Formula, Space group, System, lab value, Functional, Remark, Result
intermetallic ZnInSn, F-43m, "gallium-on-zinc substitution, 1/8 substitution", -, r2SCAN+SOC, -, "near-Fermi-level density of states (DOS, window half-width ≈ 0.4 eV) 0.428 states/eV per atom"
yttrium copper oxide YCu3O4, Pm-3n, "neutral copper monovacancy, supercell size: 32 atoms", -, PBEsol, "doubtful: the average over energy may be far from the value at the Fermi level itself, and can even change the other way", "near-Fermi-level density of states (DOS, window half-width ≈ 0.4 eV) 0.380 states/eV per atom"
Mg3Y3AgCuZn, P3, "tin-on-zinc substitution, 1/6 substitution", -, BEEF-vdW, -, "near-Fermi-level density of states (DOS, window half-width ≈ 0.4 eV) 0.828 states/eV per atom"
intermetallic Sr3Au2Sn2Pb2, Cm, -, -, rVV10, -, "near-Fermi-level density of states (DOS, window half-width ≈ 0.4 eV) 0.405 states/eV per atom"
TiO, P-62m, "Cr substituting for Ti (3-fold site), 1 in 18", -, PBEsol, -, "near-Fermi-level density of states (DOS, window half-width ≈ 0.4 eV) 0.297 states/eV per atom; spin polarization near the Fermi level 25.20 %; total spin magnetic moment of the cell 2.285 μ_B"
intermetallic MnPt3, P63/mmc, -, "MnPt3 (Cu3Au type, Pm-3m): ordered moment 3.6 μB (for Mn, 77 K, atomically ordered)", r2SCAN, -, "near-Fermi-level density of states (DOS, window half-width ≈ 0.4 eV) 0.752 states/eV per atom; spin polarization near the Fermi level 6.80 %; largest atomic spin magnetic moment 4.061 μ_B"
intermetallic TaMoRuPt, Pmmm, -, -, OFR2, -, "near-Fermi-level density of states (DOS, window half-width ≈ 0.4 eV) 0.756 states/eV per atom"
NbReS4, P-1, -, -, LDA, -, "near-Fermi-level density of states (DOS, window half-width ≈ 0.4 eV) 0.377 states/eV per atom"
intermetallic LaAg5, F-43m, "neutral boron interstitial, supercell size: 24 atoms", -, r2SCAN, -, "near-Fermi-level density of states (DOS, window half-width ≈ 0.4 eV) 0.453 states/eV per atom"
calcium hafnium sulfide CaHf4S8, R-3m, -, -, r2SCAN+SOC, -, "near-Fermi-level density of states (DOS, window half-width ≈ 0.4 eV) 0.319 states/eV per atom"
PbCd2Sn2Te5, Cm, -, -, PBEsol, -, "near-Fermi-level density of states (DOS, window half-width ≈ 0.4 eV) 0.211 states/eV per atom"
intermetallic Ba2YAg3Bi4, P-4m2, "neutral silver monovacancy (5-fold site), supercell size: 30 atoms", -, HSE06, -, "near-Fermi-level density of states (DOS, window half-width ≈ 0.4 eV) 0.306 states/eV per atom"
Zn2Ga, I4/mmm, -, -, LDA, -, "near-Fermi-level density of states (DOS, window half-width ≈ 0.4 eV) 0.266 states/eV per atom"
intermetallic V2Ru3Zn, P4/mmm, "copper-on-ruthenium substitution (next to 6 Ru and 8 V), 1/12 substitution", -, r2SCAN+SOC, -, "near-Fermi-level density of states (DOS, window half-width ≈ 0.4 eV) 0.487 states/eV per atom"
calcium mercury germanide CaHgGe, P4/nmm, -, -, LDA, -, "near-Fermi-level density of states (DOS, window half-width ≈ 0.4 eV) 0.309 states/eV per atom"
intermetallic SrHfIr2Al, I-4m2, "neutral hafnium monovacancy, supercell size: 25 atoms", -, GAM, -, "near-Fermi-level density of states (DOS, window half-width ≈ 0.4 eV) 0.488 states/eV per atom"
barium manganese cobalt oxide Ba3Mn2CoO9, R3m, "neutral barium monovacancy (site 1 of 3), supercell size: 30 atoms", -, r2SCAN, "doubtful: the average over energy may be far from the value at the Fermi level itself, and can even change the other way", "near-Fermi-level density of states (DOS, window half-width ≈ 0.4 eV) 0.300 states/eV per atom; spin polarization near the Fermi level -66.16 %"
intermetallic Sc2Cu3Ga, R-3m, "lithium-on-gallium substitution, 1/4 substitution", -, HSE06, -, "near-Fermi-level density of states (DOS, window half-width ≈ 0.4 eV) 0.518 states/eV per atom"
Mg4PbP2As2, P4/mmm, "silicon-on-arsenic substitution (4-fold site), 1/8 substitution", -, r2SCAN, -, "near-Fermi-level density of states (DOS, window half-width ≈ 0.4 eV) 0.429 states/eV per atom"
zirconium titanium nitride ZrTi2N4, Cmcm, "selenium-on-nitrogen substitution (next to 2 Ti and 2 Zr), 1/24 substitution", -, PBEsol, -, "near-Fermi-level density of states (DOS, window half-width ≈ 0.4 eV) 0.101 states/eV per atom"
intermetallic AuIn2, Fm-3m, "hafnium-on-indium substitution, 3.12% Hf doping", -, optB88-vdW, doubtful, "near-Fermi-level density of states (DOS, window half-width ≈ 0.4 eV) 0.307 states/eV per atom"
intermetallic ZnSn2, Fm-3m, "neutral hydrogen interstitial, supercell size: 24 atoms", -, vdW-DF3-opt1, doubtful, "near-Fermi-level density of states (DOS, window half-width ≈ 0.4 eV) 0.396 states/eV per atom"
CrTiCN, P-1, "neutral chromium monovacancy (next to 4 C and 2 N), supercell size: 32 atoms", -, PBEsol, -, "near-Fermi-level density of states (DOS, window half-width ≈ 0.4 eV) 0.434 states/eV per atom; spin polarization near the Fermi level 4.76 %; total spin magnetic moment of the cell 1.387 μ_B; largest atomic spin magnetic moment 1.800 μ_B"
Mn7CdO12, Im-3, "neutral Mn vacancy (4-fold site), 40-atom cell", -, N12, -, "near-Fermi-level density of states (DOS, window half-width ≈ 0.4 eV) 0.468 states/eV per atom; spin polarization near the Fermi level -24.50 %; total spin magnetic moment of the cell 44.56 μ_B; largest atomic spin magnetic moment 3.614 μ_B"
Nb4AlC3 MAX phase, -, "silicon-on-carbon substitution (site 1 of 2), 4.17% Si doping", -, HISS, -, "near-Fermi-level density of states (DOS, window half-width ≈ 0.4 eV) 0.257 states/eV per atom"
yttrium tin telluride Y3SnTe2, Immm, "iodine-on-tellurium substitution, 5.56% I doping", -, HSE06, -, "near-Fermi-level density of states (DOS, window half-width ≈ 0.4 eV) 0.324 states/eV per atom"
intermetallic Hf3Fe2Ni, P4/mmm, "neutral hafnium monovacancy (next to 8 Fe), supercell size: 24 atoms", -, r2SCAN-L, -, "near-Fermi-level density of states (DOS, window half-width ≈ 0.4 eV) 0.666 states/eV per atom"
V7Al, R-3m, "Si substituting for Al, 1 in 4", -, r2SCAN, -, "near-Fermi-level density of states (DOS, window half-width ≈ 0.4 eV) 1.241 states/eV per atom"
intermetallic NbIr, P4/mmm, -, -, PBEsol, -, "near-Fermi-level density of states (DOS, window half-width ≈ 0.4 eV) 0.820 states/eV per atom"
ZrRhGa, Amm2, -, -, r2SCAN, -, "near-Fermi-level density of states (DOS, window half-width ≈ 0.4 eV) 0.653 states/eV per atom"
CuSbSe, P213, "As substituting for Sb, 1 in 8", -, LDA, -, "near-Fermi-level density of states (DOS, window half-width ≈ 0.4 eV) 0.458 states/eV per atom"
In5Ga2Te5Se2, Cm, "Bi substituting for In (site 4 of 5), 1 in 15", -, PBEsol, -, "near-Fermi-level density of states (DOS, window half-width ≈ 0.4 eV) 0.415 states/eV per atom"